Zr3NiRhPtAl3 (P-6); r²SCAN; product of resistivity and electron mean free path along the least favourable axis: 98.7 ×10⁻¹⁶ Ω m²